According to DFT-PBEsol, barium silicide (BaSi₂) in P6₃/mmc has a c-axis resistivity–mean free path product of 24.08 10⁻¹⁶ Ω m².